{"compound": "rupture of the Si–N linkage of Si(NH2)3–NH2 (a molecular model of silicon nitride) by H3PO4 and H3O⁺ acting together in water", "system": "3 further explicit waters, etchant at 1 mol/L, its parts already together, associative path", "method": "ωB97M-V/SMD//B3LYP-D4", "remark": "this method missed its lab check; the change with temperature is unreliable; probably overstates the barrier, as another protonated group would leave first; ωB97M-V's Si-N barriers are far below those from measured etch rates", "Gibbs free energy barrier at 80 °C (largest rise from the reactants or any preceding minimum, including off-path minima) [kJ mol⁻¹]": 82.3, "log10 of the Eyring rate constant per bond (s⁻¹) at 80 °C and 1 M preassociated etchant": 0.7, "Gibbs free energy barrier at 160 °C (largest rise from the reactants or any preceding minimum, including off-path minima) [kJ mol⁻¹]": 82.4, "log10 of the Eyring rate constant per bond (s⁻¹) at 160 °C and 1 M preassociated etchant": 3.0}
{"compound": "the aqueous cleavage of the Si-O bond of Si(CH3)3-OSi(OH)3 (a cluster model of a silylated oxide or low-k film) by two HF", "system": "3 further explicit waters, etchant at 1 mol/L, its parts already together, direct path with no adduct", "method": "ωB97M-V/SMD//B3LYP-D4", "remark": "this method missed its lab check; the change with temperature is unreliable", "Gibbs energy of activation at 80 °C taken as the largest increase from the reactants or any preceding minimum [kJ mol⁻¹]": 102.2, "log10 of the Eyring rate constant per bond (s⁻¹) at 80 °C and 1 M preassociated etchant": -2.2}
{"compound": "breaking of the B–O bond in the [B(OH)F2-OSiH3]⁻ cluster model of borosilicate glass by aqueous HF2⁻", "system": "3 further explicit waters, etchant at 1 mol/L, dissociative path", "method": "ωB97M-V/SMD//B3LYP-D4", "remark": "this method missed its lab check; the change with temperature is unreliable; continuum solvation is poor at so high a charge; rough, as its top isn't a saddle", "Gibbs energy of activation at 80 °C taken as the largest increase from the reactants or any preceding minimum [kJ mol⁻¹]": 94.5, "common logarithm of the transition-state theory (TST) rate per bond per second in 1 molar etchant at 80 °C": -1.1}
{"compound": "aqueous oxidation of the Ge-Ge bond of GeH2(GeH3)-GeH3 (a cluster model of germanium) by H2O2 with HF", "system": "3 further explicit waters, etchant at 1 mol/L, its parts already together, one-step oxidation", "method": "ωB97M-V/SMD//B3LYP-D4", "remark": "this method missed its lab check; the change with temperature is unreliable; B3LYP-D4 and ωB97M-V disagree, so the saddle may be misplaced; probably too high, as this functional overestimates saddles with a long O-O bond; ωB97M-V's barriers for Ge and SiGe are far above those from measured etch rates", "Gibbs energy of activation at 80 °C taken as the largest increase from the reactants or any preceding minimum [kJ mol⁻¹]": 180.5, "log10 of the Eyring rate constant per bond (s⁻¹) at 80 °C and 1 M preassociated etchant": -13.8}
{"compound": "aqueous cleavage of the Si-H bond of Si(SiH3)3-H (a cluster model of silicon) by HF with acetic acid", "system": "3 further explicit waters, etchant at 1 mol/L, its parts already together, direct path with no adduct", "method": "ωB97M-V/SMD//B3LYP-D4", "remark": "this method missed its lab check; the change with temperature is unreliable", "Gibbs energy of activation at 80 °C taken as the largest increase from the reactants or any preceding minimum [kJ mol⁻¹]": 99.3, "log10 of the Eyring rate constant per bond (s⁻¹) at 80 °C and 1 M preassociated etchant": -1.8}
{"compound": "rupture of the silicon–chlorine bond in Si(OSiH3)2(OH)-Cl (a molecular model of SiO2 with residual chlorine) by the HF2⁻ ion in aqueous medium", "system": "3 further explicit waters, etchant at 1 mol/L, direct path with no adduct", "method": "ωB97M-V/SMD//B3LYP-D4", "remark": "this method missed its lab check; the change with temperature is unreliable", "Gibbs energy of activation at 80 °C taken as the largest increase from the reactants or any preceding minimum [kJ mol⁻¹]": 46.4, "common logarithm of the transition-state theory (TST) rate per bond per second in 1 molar etchant at 80 °C": 6.0}
{"compound": "aqueous cleavage of the Si-O bond of SiF3-OSO2OH (a cluster model of SiO2 in sulfuric acid) by HF with H3O⁺", "system": "3 further explicit waters, etchant at 1 mol/L, its parts already together, associative path", "method": "ωB97M-V/SMD//B3LYP-D4", "remark": "this method missed its lab check; the change with temperature is unreliable", "Gibbs energy of activation at 80 °C taken as the largest increase from the reactants or any preceding minimum [kJ mol⁻¹]": 22.7, "log10 of the Eyring rate constant per bond (s⁻¹) at 80 °C and 1 M preassociated etchant": 9.5}
{"compound": "aqueous Si–N cleavage in a silicon nitride cluster model (ring Si(NH2)2NH(SiH2NH)2, site Si(NH2)2-NH, etching species OH⁻)", "system": "3 further explicit waters, etchant at 1 mol/L, associative path", "method": "ωB97M-V/SMD//B3LYP-D4", "remark": "this method missed its lab check; the change with temperature is unreliable; ωB97M-V's Si-N barriers are far below those from measured etch rates", "Gibbs energy of activation at 80 °C taken as the largest increase from the reactants or any preceding minimum [kJ mol⁻¹]": 81.6, "common logarithm of the transition-state theory (TST) rate per bond per second in 1 molar etchant at 80 °C": 0.8}
{"compound": "the aqueous cleavage of the Si-N bond of SiH(OH)2-NHSiH3 (a cluster model of silicon nitride) by HF2⁻", "system": "3 further explicit waters, etchant at 1 mol/L, associative path", "method": "ωB97M-V/SMD//B3LYP-D4", "remark": "this method missed its lab check; the change with temperature is unreliable; ωB97M-V's Si-N barriers are far below those from measured etch rates", "Gibbs energy of activation at 80 °C taken as the largest increase from the reactants or any preceding minimum [kJ mol⁻¹]": 68.3, "common logarithm of the transition-state theory (TST) rate per bond per second in 1 molar etchant at 80 °C": 2.8}
{"compound": "Hf-O bond-breaking step in wet etching of HfO2 (modeled by the Hf(OH)2F-OHf(OH)3 cluster) by liquid water", "system": "3 further explicit waters, in pure water, hydrolysis", "method": "ωB97M-V/SMD//B3LYP-D4", "remark": "this method missed its lab check; the change with temperature is unreliable; the metal has fewer neighbors than in many solids, so may react far more easily than its film; the metal may hold too few waters; ωB97M-V's barriers on metals are below measured ones; forms with a further bridge, which can be much lower, were left out", "Gibbs energy of activation at 80 °C taken as the largest increase from the reactants or any preceding minimum [kJ mol⁻¹]": 60.9, "base-10 logarithm of the per-bond Eyring rate (s⁻¹) in neat water at 80 °C": 3.9, "Gibbs energy of activation at 160 °C taken as the largest increase from the reactants or any preceding minimum [kJ mol⁻¹]": 63.3, "base-10 logarithm of the per-bond Eyring rate (s⁻¹) in neat water at 160 °C": 5.3}
{"compound": "Ta-O bond breaking by OH⁻(aq) in Ta2O5 modeled as a TaO(OH)2-OTaO(OH)2 cluster", "system": "3 further explicit waters, etchant at 1 mol/L, hydrolysis", "method": "ωB97M-V/SMD//B3LYP-D4", "remark": "this method missed its lab check; the change with temperature is unreliable; the metal has fewer neighbors than in many solids, so may react far more easily than its film; the metal may hold too few waters; ωB97M-V's barriers on metals are below measured ones; forms with a further bridge, which can be much lower, were left out", "Gibbs energy of activation at 80 °C taken as the largest increase from the reactants or any preceding minimum [kJ mol⁻¹]": 77.5, "common logarithm of the transition-state theory (TST) rate per bond per second in 1 molar etchant at 80 °C": 1.4}
{"compound": "aqueous-phase reaction Si(GeH3)2(OH)-SiH3 + H2O (Si–Si cleavage, SiGe cluster model)", "system": "3 further explicit waters, in pure water, direct path with no adduct", "method": "ωB97M-V/SMD//B3LYP-D4", "remark": "this method missed its lab check; the change with temperature is unreliable", "Gibbs energy of activation at 80 °C taken as the largest increase from the reactants or any preceding minimum [kJ mol⁻¹]": 113.4, "base-10 logarithm of the per-bond Eyring rate (s⁻¹) in neat water at 80 °C": -3.9, "Gibbs energy of activation at 160 °C taken as the largest increase from the reactants or any preceding minimum [kJ mol⁻¹]": 126.3, "base-10 logarithm of the per-bond Eyring rate (s⁻¹) in neat water at 160 °C": -2.3}
{"compound": "W-O bond breaking by H2PO4⁻(aq) in WO3 modeled as a WO2(OH)-OWO2OH cluster", "system": "3 further explicit waters, etchant at 1 mol/L, a path on which the metal first binds the new group", "method": "ωB97M-V/SMD//B3LYP-D4", "remark": "this method missed its lab check; the change with temperature is unreliable; the metal has fewer neighbors than in many solids, so may react far more easily than its film; the metal may hold too few waters; ωB97M-V's barriers on metals are below measured ones; forms with a further bridge, which can be much lower, were left out", "Gibbs energy of activation at 80 °C taken as the largest increase from the reactants or any preceding minimum [kJ mol⁻¹]": 42.1, "common logarithm of the transition-state theory (TST) rate per bond per second in 1 molar etchant at 80 °C": 6.6, "Gibbs energy of activation at 160 °C taken as the largest increase from the reactants or any preceding minimum [kJ mol⁻¹]": 41.9, "common logarithm of the transition-state theory (TST) rate per bond per second in 1 molar etchant at 160 °C": 7.9}
{"compound": "cleavage of the Si–N bond of the silicon nitride cluster model Si(NHSiH3)2(OH)-NHSiH3 by NH3 in aqueous solution", "system": "3 further explicit waters, etchant at 1 mol/L, associative path", "method": "ωB97M-V/SMD//B3LYP-D4", "remark": "this method missed its lab check; the change with temperature is unreliable; ωB97M-V's Si-N barriers are far below those from measured etch rates", "Gibbs energy of activation at 80 °C taken as the largest increase from the reactants or any preceding minimum [kJ mol⁻¹]": 100.2, "common logarithm of the transition-state theory (TST) rate per bond per second in 1 molar etchant at 80 °C": -2.0}
{"compound": "aqueous Ge-Si scission with HF as the etching species (GeH(OH)2-SiH3 cluster for SiGe)", "system": "3 further explicit waters, etchant at 1 mol/L, associative path", "method": "ωB97M-V/SMD//B3LYP-D4", "remark": "this method missed its lab check; the change with temperature is unreliable; ωB97M-V's barriers for Ge and SiGe are far above those from measured etch rates", "Gibbs energy of activation at 80 °C taken as the largest increase from the reactants or any preceding minimum [kJ mol⁻¹]": 166.8, "common logarithm of the transition-state theory (TST) rate per bond per second in 1 molar etchant at 80 °C": -11.8}
{"compound": "the aqueous cleavage of the Ge-Sn bond of Ge(OH)3-SnH3 (a cluster model of GeSn) by F⁻", "system": "3 further explicit waters, etchant at 1 mol/L, associative path", "method": "ωB97M-V/SMD//B3LYP-D4", "remark": "this method missed its lab check; the change with temperature is unreliable", "Gibbs energy of activation at 80 °C taken as the largest increase from the reactants or any preceding minimum [kJ mol⁻¹]": 120.8, "common logarithm of the transition-state theory (TST) rate per bond per second in 1 molar etchant at 80 °C": -5.0}